Calculated properties

Fe on Ga's site with added H near the interface of Al2O3 on GaN(0001), 3.4 Å into the GaN from interface 1, the Ga face, (0001), of GaN against Al2O3 by HISS (remark: one site in one model; not checked against measurements) -> E_bind of H (isolated-atom reference, positive = stable against loss of the atom), same charge 0 with and without the atom 2.13 eV, energy cost of removing the bound H as a free atom with E_F at mid-gap of GaN 2.13 eV, H removal energy referenced to the free atom at E_F = E_v + E_g of GaN (positive if bound) 0.82 eV
V_O with added H near the a-ZrO₂/a-Al₂O₃ interface, within non-crystalline ZrO₂, 1.8 Å from interface no. 1 by DFT-r2SCAN (remark: one site in one model; a lower structure may be missing; the passivant doesn't stay bonded at the defect; its depth differs with its charge; not checked against measurements) -> E_bind of H (isolated-atom reference, positive = stable against loss of the atom), same charge +2 with and without the atom 0.62 eV, binding energy of H relative to a free H atom (positive if bound), Fermi level at the VBM of amorphous ZrO₂ 4.06 eV, binding energy E_b referenced to an isolated H atom, positive for a bound state, for the Fermi level at the middle of the amorphous ZrO₂ band gap 2.06 eV
W on Ga's site with added H near the interface of amorphous HfO2 on amorphous InGaZnO4, 6.1 Å into the amorphous InGaZnO4 from interface 1 by DFT-r2SCAN (remark: one site in one model; includes a wider rearrangement of the stack; an unsure charge correction; not checked against measurements) -> E_bind of H (isolated-atom reference, positive = stable against loss of the atom), same charge +3 with and without the atom 1.95 eV, binding energy of H relative to a free H atom (positive if bound), Fermi level at the VBM of amorphous InGaZnO₄ 4.70 eV, binding energy E_b referenced to an isolated H atom, positive for a bound state, for the Fermi level at the middle of the amorphous InGaZnO₄ band gap 3.95 eV, H binding energy with E_F at the conduction band edge of a-InGaZnO₄ (free-atom reference, positive = bound) 3.19 eV
V_O with added H near the a-HfO₂/a-SiO₂ interface (model 2), within non-crystalline HfO₂, 1.0 Å from interface no. 1 by DFT-HSE06 (remark: one site in one model; a lower structure may be missing; the passivant doesn't stay bonded at the defect; its depth differs with its charge; not checked against measurements) -> E_bind of H (isolated-atom reference, positive = stable against loss of the atom), same charge +2 with and without the atom 1.69 eV
Si₂=N• dangling bond with added H near the polar-face Si₃N₄/GaN interface, Si₃N₄/GaN interface #1 (Ga-polar, (0001)), 5.3 Å on the amorphous Si₃N₄ side by DFT-HSE06 (remark: one site in one model; a lower structure may be missing; not checked against measurements) -> energy cost of removing the bound H as a free atom with E_F at mid-gap of GaN 4.24 eV, H removal energy referenced to the free atom at E_F = E_v + E_g of GaN (positive if bound) 3.18 eV
N on Ge's site with added H near the interface of pseudomorphic Si0.5Ge0.5 on Si(001), 3.1 angstroms inside the Si₀.₅Ge₀.₅ from interface 1 by DFT-r2SCAN (remark: one site in one model; not checked against measurements) -> E_bind of H (isolated-atom reference, positive = stable against loss of the atom), same charge -1 with and without the atom 2.51 eV, H removal energy referenced to the free atom at E_F = E_v + E_g of Si₀.₅Ge₀.₅ (positive if bound) 2.51 eV
C on O's site with added H near the interface of amorphous SiO2 on β-Ga2O3(-201), 3.2 Å into β-Ga₂O₃ from interface 1 by DFT-r2SCAN (remark: one site in one model; includes a wider rearrangement of the stack; an unsure charge correction; the passivant doesn't stay bonded at the defect; its depth differs with its charge; not checked against measurements) -> E_bind of H (isolated-atom reference, positive = stable against loss of the atom), same charge +5 with and without the atom 4.74 eV, binding energy (positive if bound) relative to a free H atom (Fermi level at mid-gap of β-Ga2O3) 4.62 eV
N_O-H complex near the a-Al₂O₃/a-InGaZnO₄ interface, within non-crystalline InGaZnO₄, 2.7 Å from interface no. 2 by DFT-HSE06 (remark: one site in one model; a nearby site is lower; a lower state of another sort isn't counted; includes a wider rearrangement of the stack; an unsure charge correction; the passivant doesn't stay bonded at the defect; its depth differs with its charge; not checked against measurements) -> E_bind of H (isolated-atom reference, positive = stable against loss of the atom), same charge +3 with and without the atom 4.30 eV
C on O's site with added H near the interface of amorphous Al2O3 on β-Ga2O3(-201), 0.8 Å into β-Ga₂O₃ from interface 1 by HISS (remark: one site in one model; not checked against measurements) -> E_bind of H (isolated-atom reference, positive = stable against loss of the atom), same charge 0 with and without the atom 2.27 eV, E_bind of H (isolated-atom reference, positive = stable against loss of the atom), same charge -1 with and without the atom 3.66 eV, binding energy (positive if bound) relative to a free H atom (Fermi level at the CBM of β-Ga2O3) 3.66 eV
an O dangling bond (backed by two Hf) with added H near the interface of amorphous HfO2 on monolayer MoS2, 1.2 Å into the amorphous HfO2 from interface 2 by HSE06+D3(BJ) (remark: one site in one model; the defect moves or rebonds away from this site; a lower structure may be missing; not checked against measurements) -> energy released on binding a free H atom, Fermi level at the valence band maximum of monolayer MoS₂ 4.18 eV
C on O's site with added H near the interface of amorphous Al2O3 on amorphous InGaZn4O7, 1.9 Å into the amorphous InGaZn4O7 from interface 1 by HISS (remark: one site in one model; includes a wider rearrangement of the stack; an unsure charge correction; the passivant doesn't stay bonded at the defect; not checked against measurements) -> binding energy of H relative to a free H atom (positive if bound), Fermi level at the VBM of amorphous InGaZn₄O₇ 5.51 eV, binding energy E_b referenced to an isolated H atom, positive for a bound state, for the Fermi level at the middle of the amorphous InGaZn₄O₇ band gap 3.81 eV
a Si dangling bond (backed by three O) with added H near the interface of SiO2 on Si(001) under 1.5% biaxial compression, 3.3 Å into the amorphous SiO2 from interface 2 by DFT-r2SCAN (remark: one site in one model; a lower structure may be missing; the same calculation in HSE06 missed its lab check) -> E_bind of H (isolated-atom reference, positive = stable against loss of the atom), same charge 0 with and without the atom 4.20 eV, binding energy E_b with respect to a free H atom (E_F at the Si VBM, E_b > 0 if bound) 4.20 eV, energy required to remove H as a free atom with E_F at the center of the Si bandgap 4.20 eV, binding energy E_b with respect to a free H atom (E_F at the Si CBM, E_b > 0 if bound) 4.20 eV
indium dangling bond with two P neighbours and one O neighbour plus an added H atom, near an Al₂O₃/InP(001) (In-terminated) interface, site in InP, distance to interface 2 = 0.3 Å, lower (001) face terminated by cations, next to Al₂O₃ by DFT-HSE06 (remark: one site in one model; the defect moves or rebonds away from this site; a lower structure may be missing; a form with H as a separate proton is probably lower; not checked against measurements) -> binding energy relative to an isolated H atom (positive if bound) with the Fermi level at the valence band maximum of InP 1.02 eV